Computed values

Q: What does HSE06 hybrid DFT give for the fluorine-on-oxygen substitutional defect in amorphous indium-gallium-zinc oxide (In:Ga:Zn molar ratio of 2:1:2) (O site with d(O–Zn) = 1.98 Å and d(O–In) = 2.08, 2.09 Å in the defect-free cell) (remark: a learned potential made the glass; not checked against measurements; one site in one model)?
A: The Fermi level, counted upwards from the conduction band minimum, at which the ion takes two electrons and parts into a neutral O vacancy and a distant ion (charge +1) is 0.61 eV.

Q: What does DD-PBE0 give for one F atom replacing one O atom in a-InGaZnO4 (where the host O had bonds of 1.89 Å to Ga, 1.95 Å to Zn and 2.12 Å to In) (remark: a learned potential made the glass; not checked against measurements; one site in one model)?
A: The Fermi level, counted upwards from the conduction band minimum, at which the ion takes two electrons and parts into a neutral O vacancy and a distant ion (charge +1) is 0.38 eV.

Task: estimate the DD-PBE0 result for the fluorine-on-oxygen substitutional defect in amorphous indium-gallium-zinc oxide (In:Ga:Zn molar ratio of 2:1:1) (where the host O had bonds of 1.84 Å to Ga, 1.86 Å to Zn and 2.14 Å to In) (remark: a learned potential made the glass; not checked against measurements; one site in one model; includes a lasting rearrangement of the glass).
Answer: Fermi level, counted upwards from the conduction band minimum, at which the ion takes two electrons and parts into a neutral O vacancy and a distant ion (charge +1) 0.41 eV

Q: What does HISS give for Cl on O's site in amorphous In-Ga oxide (In:Ga = 1:5) (at an O site originally bonded to Ga at 1.84 Å, Ga at 1.84 Å, Ga at 1.92 Å) (remark: a learned potential made the glass; not checked against measurements; one site in one model; includes a lasting rearrangement of the glass)?
A: The Fermi level, counted upwards from the conduction band minimum, at which the ion takes two electrons and parts into a neutral O vacancy and a distant ion (charge +1) is -0.03 eV.

Q: What does HSE06 (relaxed in HSE06) give for chlorine substituting for oxygen in amorphous indium gallium oxide with In:Ga = 2:1 (O site originally coordinated by two Ga at 1.87 and 1.89 Å and two In at 2.41 and 2.47 Å) (remark: a learned potential made the glass; not checked against measurements; one site in one model; includes a lasting rearrangement of the glass)?
A: The Fermi level, counted upwards from the conduction band minimum, at which the ion takes two electrons and parts into a neutral O vacancy and a distant ion (charge +1) is 0.80 eV.

Q: What does HSE06 (relaxed in HSE06) give for fluorine substituting for oxygen in amorphous indium zinc oxide with In:Zn = 1:1 (3-fold O site, pre-defect distances 1.86/1.88 Å to Zn and 2.07 Å to In) (remark: a learned potential made the glass; not checked against measurements; one site in one model)?
A: The Fermi level, counted upwards from the conduction band minimum, at which the ion takes two electrons and parts into a neutral O vacancy and a distant ion (charge +1) is 0.44 eV.

Task: estimate the HISS result for one F atom replacing one O atom in a-Ga2O3 (Ga–O bond distances of 1.85, 1.85 and 1.96 Å at this oxygen site before the defect is introduced) (remark: a learned potential made the glass; not checked against measurements; one site in one model).
Answer: Fermi level, counted upwards from the conduction band minimum, at which the ion takes two electrons and parts into a neutral O vacancy and a distant ion (charge +1) -0.37 eV

Q: What does r2SCAN meta-GGA give for fluorine substituting for oxygen in amorphous indium zinc oxide with In:Zn = 2:1 (oxygen position formerly bound to one zinc (1.98 Å) and three indium atoms (2.12, 2.12, 2.59 Å)) (remark: a learned potential made the glass; not checked against measurements; one site in one model)?
A: The Fermi level, counted upwards from the conduction band minimum, at which the ion takes two electrons and parts into a neutral O vacancy and a distant ion (charge +1) is 1.53 eV.

Task: estimate the DD-PBE0 result for fluorine substituting for oxygen in amorphous indium gallium oxide with In:Ga = 1:2 (Ga–O bond distances of 1.87, 1.88 and 2.04 Å at this oxygen site before the defect is introduced) (remark: a learned potential made the glass; not checked against measurements; one site in one model; includes a lasting rearrangement of the glass).
Answer: Fermi level, counted upwards from the conduction band minimum, at which the ion takes two electrons and parts into a neutral O vacancy and a distant ion (charge +1) 0.26 eV

Task: estimate the HSE06 (relaxed in HSE06) result for Cl on O's site in amorphous In-Zn oxide (In:Zn = 5:1) (mean over sites) (remark: a learned potential made the glass; not checked against measurements; the sites that gave a value needn't be typical; some of the neutral vacancies are shallow in r2SCAN, and may ionise in a larger cell).
Answer: Fermi level, counted upwards from the conduction band minimum, at which the ion takes two electrons and parts into a neutral O vacancy and a distant ion (charge +1) 1.15 eV

Q: What does r2SCAN meta-GGA give for fluorine substituting for oxygen in amorphous gallium zinc oxide with Ga:Zn = 1:1 (site average) (remark: a learned potential made the glass; not checked against measurements)?
A: The Fermi level, counted upwards from the conduction band minimum, at which the ion takes two electrons and parts into a neutral O vacancy and a distant ion (charge +1) is 0.31 eV.

Task: estimate the HSE06 (relaxed in HSE06) result for the fluorine-on-oxygen substitutional defect in amorphous indium-gallium-zinc oxide (In:Ga:Zn molar ratio of 1:3:2) (site average) (remark: a learned potential made the glass; not checked against measurements).
Answer: Fermi level, counted upwards from the conduction band minimum, at which the ion takes two electrons and parts into a neutral O vacancy and a distant ion (charge +1) 0.19 eV

Task: estimate the r2SCAN meta-GGA result for fluorine substituting for oxygen in amorphous gallium zinc oxide with Ga:Zn = 1:5 (O site with d(O–Ga) = 1.80 Å and d(O–Zn) = 1.89, 1.98 Å in the defect-free cell) (remark: a learned potential made the glass; not checked against measurements; one site in one model).
Answer: Fermi level, counted upwards from the conduction band minimum, at which the ion takes two electrons and parts into a neutral O vacancy and a distant ion (charge +1) 0.61 eV

Q: What does HSE06 hybrid DFT give for the chlorine-on-oxygen substitutional defect in amorphous indium-gallium-zinc oxide (In:Ga:Zn molar ratio of 5:1:6) (on a fourfold-coordinated O site with Zn neighbors at 1.91, 1.93, 1.94 and 1.98 Å in the defect-free host) (remark: a learned potential made the glass; not checked against measurements; one site in one model)?
A: The Fermi level, counted upwards from the conduction band minimum, at which the ion takes two electrons and parts into a neutral O vacancy and a distant ion (charge +1) is 0.51 eV.

Task: estimate the HISS result for the fluorine-on-oxygen substitutional defect in amorphous indium-gallium-zinc oxide (In:Ga:Zn molar ratio of 1:1:2) (3-fold O site, pre-defect distances 1.86/1.88 Å to Ga and 1.99 Å to Zn) (remark: a learned potential made the glass; not checked against measurements; one site in one model).
Answer: Fermi level, counted upwards from the conduction band minimum, at which the ion takes two electrons and parts into a neutral O vacancy and a distant ion (charge +1) 0.31 eV

Q: What does HSE06 (relaxed in HSE06) give for the fluorine-on-oxygen substitutional defect in amorphous indium-gallium-zinc oxide (In:Ga:Zn molar ratio of 1:3:6) (on a fourfold-coordinated O site with Zn neighbors at 1.93, 1.98, 2.00 and 2.11 Å in the defect-free host) (remark: a learned potential made the glass; not checked against measurements; one site in one model)?
A: The Fermi level, counted upwards from the conduction band minimum, at which the ion takes two electrons and parts into a neutral O vacancy and a distant ion (charge +1) is 0.47 eV.

Q: What does r2SCAN meta-GGA give for chlorine substituting for oxygen in amorphous gallium zinc oxide with Ga:Zn = 2:1 (Ga–O bond distances of 1.86, 1.92 and 2.02 Å at this oxygen site before the defect is introduced) (remark: a learned potential made the glass; not checked against measurements; one site in one model)?
A: The Fermi level, counted upwards from the conduction band minimum, at which the ion takes two electrons and parts into a neutral O vacancy and a distant ion (charge +1) is 0.89 eV.

Q: What does HISS give for the fluorine-on-oxygen substitutional defect in amorphous indium-gallium-zinc oxide (In:Ga:Zn molar ratio of 10:1:1) (on a fourfold-coordinated O site with In neighbors at 2.11, 2.18, 2.20 and 2.44 Å in the defect-free host) (remark: a learned potential made the glass; not checked against measurements; one site in one model)?
A: The Fermi level, counted upwards from the conduction band minimum, at which the ion takes two electrons and parts into a neutral O vacancy and a distant ion (charge +1) is 0.82 eV.

Task: estimate the HSE06 (relaxed in HSE06) result for the fluorine-on-oxygen substitutional defect in amorphous indium-gallium-zinc oxide (In:Ga:Zn molar ratio of 1:2:1) (where the host O had bonds of 1.85 Å to Ga, 1.94 Å to Zn and 2.27 Å to In) (remark: a learned potential made the glass; not checked against measurements; one site in one model).
Answer: Fermi level, counted upwards from the conduction band minimum, at which the ion takes two electrons and parts into a neutral O vacancy and a distant ion (charge +1) 0.41 eV

Task: estimate the HISS result for the fluorine-on-oxygen substitutional defect in amorphous indium-gallium-zinc oxide (In:Ga:Zn molar ratio of 4:2:3) (where the host O had bonds of 1.83 Å to Ga, 2.03 Å to Zn and 2.18 Å to In) (remark: a learned potential made the glass; not checked against measurements; one site in one model).
Answer: Fermi level, counted upwards from the conduction band minimum, at which the ion takes two electrons and parts into a neutral O vacancy and a distant ion (charge +1) 0.57 eV

Q: What does DD-PBE0 give for fluorine substituting for oxygen in amorphous gallium zinc oxide with Ga:Zn = 5:1 (O site originally coordinated by two Ga at 1.90 and 1.92 Å and two Zn at 2.01 and 2.12 Å) (remark: a learned potential made the glass; not checked against measurements; one site in one model; includes a lasting rearrangement of the glass)?
A: The Fermi level, counted upwards from the conduction band minimum, at which the ion takes two electrons and parts into a neutral O vacancy and a distant ion (charge +1) is -0.15 eV.

Task: estimate the HSE06 hybrid DFT result for the fluorine-on-oxygen substitutional defect in amorphous indium-gallium-zinc oxide (In:Ga:Zn molar ratio of 2:3:1) (O site with d(O–Ga) = 1.87 Å and d(O–In) = 2.12, 2.14 Å in the defect-free cell) (remark: a learned potential made the glass; not checked against measurements; one site in one model).
Answer: Fermi level, counted upwards from the conduction band minimum, at which the ion takes two electrons and parts into a neutral O vacancy and a distant ion (charge +1) 0.33 eV

Q: What does HSE06 hybrid DFT give for fluorine substituting for oxygen in amorphous indium gallium oxide with In:Ga = 3:1 (In–O bond distances of 2.06, 2.07 and 2.10 Å at this oxygen site before the defect is introduced) (remark: a learned potential made the glass; not checked against measurements; one site in one model)?
A: The Fermi level, counted upwards from the conduction band minimum, at which the ion takes two electrons and parts into a neutral O vacancy and a distant ion (charge +1) is 1.06 eV.